Relaxed structures from a DFT study of a free-standing 1.58 nm diameter [110] nanowire of TiN (Fm-3m); 62 atoms per repeat

They can include metastable forms, forms that only their symmetry keeps from distorting, and reference structures, such as a clean host or a free molecule. Many lattices were held, and may come from another functional.

A wire (31 N and 31 Ti atoms), relaxed in PBEsol:
62
Lattice="2.9943 0 0 0 26.9 0 0 -13.45 23.2961" pbc="T F F"
N 1.497 6.057 4.917
N 0 8.802 4.993
N 0 3.334 5.075
Ti 0 5.189 5.716
Ti 1.497 7.792 5.72
Ti 1.497 2.697 6.075
Ti 0 10.254 6.202
N 1.497 4.294 7.204
N 0 6.89 7.177
N 1.497 9.454 7.236
N 0 1.671 7.305
N 0 12.013 7.282
Ti 1.497 5.998 8.378
Ti 0 8.575 8.41
Ti 0 13.55 8.406
Ti 1.497 1 8.503
Ti 0 3.498 8.482
Ti 1.497 11.202 8.45
N 0 -0.049 9.64
N 1.497 2.587 9.648
N 0 5.185 9.615
N 1.497 7.728 9.618
N 0 10.264 9.642
N 1.497 12.927 9.611
Ti 1.497 -0.663 10.799
Ti 1.497 4.315 10.802
Ti 0 6.844 10.813
Ti 0 11.985 10.801
Ti 0 1.733 10.914
Ti 1.497 9.443 10.867
Ti 1.497 14.365 10.944
N 1.497 6.024 12.047
N 0 8.563 12.035
N 1.497 0.845 12.113
N 0 3.468 12.078
N 1.497 11.151 12.062
N 0 13.774 12.118
Ti 1.497 12.747 13.238
Ti 0 0.116 13.273
Ti 1.497 2.58 13.312
Ti 0 5.184 13.259
Ti 1.497 7.765 13.267
Ti 0 10.269 13.265
N 0 1.671 14.541
N 1.497 4.332 14.461
N 0 6.871 14.461
N 1.497 9.459 14.478
N 0 12.062 14.513
Ti 0 8.573 15.634
Ti 1.497 11.077 15.595
Ti 0 3.427 15.67
Ti 1.497 6.032 15.689
Ti 1.497 1.076 15.752
N 0 10.353 16.844
N 1.497 2.634 16.855
N 0 5.182 16.887
N 1.497 7.729 16.914
Ti 1.497 4.384 17.916
Ti 1.497 9.324 18.044
Ti 0 6.835 18.412
N 1.497 5.852 19.142
N 0 8.657 19.055

A wire (31 N and 31 Ti atoms), relaxed in r2SCAN:
62
Lattice="2.9943 0 0 0 26.9 0 0 -13.45 23.2961" pbc="T F F"
N 1.496 6.056 4.862
N 2.994 8.826 4.943
N 2.993 3.308 5.026
Ti 2.994 5.168 5.644
Ti 1.497 7.804 5.649
Ti 1.496 2.662 6.032
Ti 2.994 10.294 6.152
N 2.994 6.904 7.143
N 1.497 4.272 7.169
N 1.497 9.492 7.2
N 2.994 1.636 7.269
N 2.994 12.058 7.253
Ti 1.497 5.999 8.342
Ti 0 8.598 8.374
Ti 1.497 11.258 8.422
Ti 0 13.628 8.378
Ti 1.497 0.941 8.486
Ti 2.994 3.478 8.455
N 2.994 -0.094 9.622
N 1.497 2.546 9.629
N 0 5.176 9.592
N 1.497 7.743 9.596
N 0 10.297 9.622
N 1.497 12.977 9.602
Ti 1.497 -0.729 10.81
Ti 1.497 4.293 10.791
Ti 0 6.84 10.799
Ti 0 12.031 10.792
Ti 0 1.686 10.914
Ti 1.497 9.472 10.862
Ti 1.497 14.435 10.927
N 1.497 6.018 12.046
N 0 8.578 12.035
N 1.497 0.8 12.123
N 0 3.442 12.08
N 1.497 11.192 12.068
N 0 13.822 12.123
Ti 0 0.047 13.302
Ti 1.497 2.542 13.328
Ti 0 5.173 13.267
Ti 1.497 7.78 13.276
Ti 0 10.299 13.28
Ti 1.497 12.801 13.252
N 1.497 4.312 14.485
N 0 6.867 14.485
N 1.498 9.482 14.503
N 0 12.099 14.542
N 0 1.639 14.559
Ti 1.498 11.108 15.635
Ti 0 3.388 15.708
Ti 1.498 6.022 15.727
Ti 0 8.582 15.667
Ti 1.497 1.016 15.787
N 1.498 2.603 16.891
N 0.001 5.16 16.93
N 0.001 10.376 16.889
N 1.498 7.732 16.956
Ti 1.498 4.354 17.97
Ti 1.498 9.333 18.099
Ti 0.001 6.829 18.492
N 0.001 8.664 19.114
N 1.498 5.834 19.203

A wire (31 N and 31 Ti atoms, net moment 1.3 μB), relaxed in r2SCAN:
62
Lattice="2.9943 0 0 0 26.9 0 0 -13.45 23.2961" pbc="T F F"
N 1.496 6.059 4.863
N 2.993 8.825 4.94
N 2.993 3.311 5.026
Ti 2.993 5.171 5.645
Ti 1.496 7.809 5.647
Ti 1.496 2.666 6.031
Ti 2.994 10.294 6.155
N 2.994 6.904 7.148
N 1.496 4.274 7.169
N 1.497 9.49 7.201
N 2.994 12.049 7.246
N 2.994 1.639 7.266
Ti 1.497 5.996 8.341
Ti 0 13.629 8.336
Ti 2.994 8.601 8.373
Ti 1.497 11.258 8.428
Ti 1.497 0.941 8.487
Ti 2.994 3.483 8.457
N 2.994 -0.081 9.607
N 1.497 2.54 9.633
N 0 5.178 9.596
N 1.497 7.744 9.598
N 0 10.296 9.624
N 1.497 12.999 9.598
Ti 1.497 -0.762 10.797
Ti 1.497 4.292 10.793
Ti 0 6.836 10.801
Ti 0 12.041 10.782
Ti 0 1.671 10.918
Ti 1.497 9.476 10.866
Ti 1.497 14.459 10.95
N 1.497 6.019 12.046
N 0 8.579 12.032
N 1.497 0.8 12.126
N 0 3.438 12.079
N 1.497 11.197 12.066
N 0 13.816 12.129
Ti 0 0.051 13.294
Ti 1.497 2.543 13.333
Ti 0 5.171 13.264
Ti 1.497 7.784 13.273
Ti 0 10.294 13.283
Ti 1.497 12.794 13.252
N 1.497 4.311 14.484
N 0 6.867 14.484
N 1.498 9.478 14.504
N 0 12.097 14.54
N 0 1.628 14.567
Ti 1.498 11.105 15.632
Ti 0 3.39 15.708
Ti 1.498 6.018 15.726
Ti 0.001 8.583 15.668
Ti 1.497 1.012 15.818
N 1.498 2.611 16.896
N 0.001 5.164 16.928
N 0.001 10.372 16.887
N 1.498 7.731 16.955
Ti 1.498 4.354 17.97
Ti 1.498 9.331 18.1
Ti 0.001 6.827 18.493
N 0.001 8.663 19.114
N 1.498 5.834 19.205
